Simulation summary

compound & symmetry & system & functional & remark & result \\
\hline
C$_2$H$_4$ on θ = 0.25 ML O (fcc hollows, 2×2) on Ir(111) & - & non-dissociative adsorption, θ = 0.98 nm⁻² & RPBE & not checked against measurements & adsorption energy, defined as E(adsorbate/surface) − E(surface) − E(free adsorbate) -0.39 eV \\
transition state of the gas-phase abstraction Pt(acac)2 + OH → Pt(CH3C(O)CHC(CH2)O)(acac) + H2O & - & doublet path; acac: acetylacetonate & ωB97X-D3(BJ) & - & magnitude of the imaginary vibrational frequency 1346 1/cm; r_C–O (extra reactant–reactant bond) 2.49 Å; Mayer bond order of the additional C–O bond between the two reactants 0.13; Hirshfeld group charge Q of the atoms originating from the first reactant 0.10 e; net spin population on the first reactant fragment 0.40 \\
bare Cu$_2$O(111) surface & - & reaction Cu* + TiCl4(g) → [1 Ti in Cu's place, with 3 Cl adsorbed]* + CuCl(g) at a top Cu atom (originally bonded to 1 O), 1.24 nm² surface cell & rev-vdW-DF2//r2SCAN+rVV10 & not checked against measurements; a state may be metastable & energy change of the conversion reaction -1.14 eV \\
gas-phase dissociative electron attachment e⁻ + SnF4(NMe3) → SnF3(NMe3) + F⁻ & - & - & r2SCAN-D4//ωB97X-D3(BJ) & not checked against measurements & thermochemical threshold E$_{th}$(0 K) 1.49 eV \\
an isolated pair of neutral Kr and Pt atoms & - & lowest electronic state found, spin-unrestricted & scalar-relativistic r2SCAN & - & excess of α over β electrons at an interatomic distance of 0.35 Å 4; excess of α over β electrons at an interatomic distance of 0.4 Å 2; excess of α over β electrons at an interatomic distance of 0.45 Å 0.00; excess of α over β electrons at an interatomic distance of 0.5 Å 0.00; excess of α over β electrons at an interatomic distance of 0.6 Å 0.00; excess of α over β electrons at an interatomic distance of 0.7 Å 0.00 \\
surface reaction Al(CH$_3$)$_2$Cl* + IrCl(CO)$_3$* ⟶ Al(CH$_3$)$_2$Cl$_2$* + Ir(CO)$_3$* on the Al/Ir-terminated IrAl(110) slab & - & - & harmonic transition-state theory on r2SCAN+rVV10//rev-vdW-DF2 & the same calculation in rev-vdW-DF2 missed its lab check on barriers; only an estimate, as no saddle converged; further bonds break past the saddle & log10 k$_{fwd}$ (s⁻¹ per site, unit coverages) at 200 °C -2.6; log10 k$_{fwd}$ (s⁻¹ per site, unit coverages) at 300 °C 0.0; log10 k$_{fwd}$ (s⁻¹ per site, unit coverages) at 400 °C 1.8; log10(k$_{rev}$/s⁻¹) at 300 °C, per site at unit coverages -0.6 \\
pair of neutral Ta and Tl atoms in vacuum & - & lowest state found, referenced to the free atoms & scalar-relativistic ωB97M-V & not checked against measurements & E$_{int}$ at R = 1 Å 333.3 eV; E$_{int}$ at R = 1.1 Å 212.5 eV \\
gaseous IrHCl3⁺ & - & singlet, cation of: trichlorohydridoiridium & PBE0-D3(BJ)//ωB97X-D3(BJ) & - & electronic energy of the triplet state with respect to the singlet state 0.54 eV \\
Cl in place of one Rh atom 2.2 Å below the Rh(111) surface & - & - & RPBE on rescaled rev-vdW-DF2 geometries & the same calculation in rev-vdW-DF2 missed its lab check on pure metals & substitution energy of Cl for Rh (Cl referenced to gas-phase HCl minus ½ H$_2$, Rh to solid Rh) 3.90 eV; energy change on moving the impurity to this site from an equivalent site 4.3 Å below the surface -0.07 eV \\
cell of 16 MgO formula units in the NaCl structure with 4 Be substituting for Mg & - & lowest arrangement found, stress-free, space group Pmn21 & r2SCAN+rVV10 & not checked against measurements & mean distance between beryllium and its coordinating neighbours 1.572 Å; minimum Be bond distance d$_{min}$ 1.572 Å; Be effective coordination number 3; Δr$_{max}$(Be) from the ideal site 0.72 Å; mean distance between magnesium and its coordinating neighbours 2.090 Å; minimum Mg bond distance d$_{min}$ 2.049 Å \\
bixbyite In$_2$O$_3$ & No. 206 & substitutional Be impurity at the In site, In site with C2 symmetry, -1 charge state, Be off-center, free-carrier scattering neglected & PBEsol (partly with r2SCAN force constants) + T-matrix and Boltzmann transport & the same calculation in r2SCAN missed its lab check on dopants that give free carriers; the defect's scattering is probably a little low & κ$_L$ at 300 K with 1 × 10¹⁷ defects/cm³ 12.8 W/(m·K); lattice thermal conductivity (LTC) with 1 × 10^18 defects/cm^3 at T = 300 K 12.8 W/(m·K); k$_L$ (300 K, defect conc. 1e19 cm⁻³) 12.5 W/(m·K); phononic thermal conductivity at 300 K with 1 × 10²⁰ defects per cubic centimeter 10.7 W/(m·K); phononic thermal conductivity at 300 K with 1 × 10²¹ defects per cubic centimetre 6.32 W/(m·K) \\
hydrogenated amorphous silicon, with 10% H (modelled as H12Si108) & - & one CH4 molecule, at one cell's lowest site, centred 2.86 Å from the nearest atom of the undisturbed glass, closest contact H to Si 2.41 Å & PBE0-D3(BJ) on r2SCAN+rVV10 geometries & not checked against measurements; a learned potential made the glass & solution energy (relative to the free gas, negative if bound) 0.47 eV \\
2×1-reconstructed Si(001), otherwise H-terminated & - & reaction SiH3Cl(g) → SiH3* + Cl* (dissociative adsorption; SiH3 goes to the Ge atom and Cl to the Si atom) at the two atoms of one dimer (bare Si and bare Ge), 2.36 nm² surface cell & r2SCAN+rVV10 & not checked against measurements & reactant adsorption energy (negative if bound) -0.43 eV; energy change on going from the separated reactants to the product -2.19 eV \\
(001) facet of SnF$_4$ & - & reaction Sn* + 4 F* + HI(g) → Sn vacancy + SnF3I(g) + HF(g) at a top Sn atom (originally bonded to 6 F), 1.65 nm² surface cell & HSE06-D3(BJ)//r2SCAN+rVV10 & r2SCAN+rVV10 missed its lab check on which materials etch & ΔE$_{overall}$ per atom removed 3.18 eV \\
reaction GeCl$_3$(OSiH$_3$)(g) + e⁻ → GeCl$_3$(g) + SiH$_3$O⁻(g) & - & - & ωB97M-V//ωB97X-D3(BJ) & not checked against measurements & thermochemical threshold E$_{th}$(0 K) 1.11 eV \\
clean a-InGaZnO$_4$ slab & - & Si atom (bonded to 2 H and 2 Cl) of intact adsorbed SiH2Cl2, surface concentration Γ = 0.86 nm⁻² & r2SCAN ΔSCF on r2SCAN+rVV10 geometries & its lab check passed, but had no case like this; one small patch, and a learned potential made the glass; at best metastable, as a reacted form is lower & Si 2p3/2 binding energy (referenced to the vacuum level of the adsorbate-free surface, calibrated to one measured line) 108.95 eV \\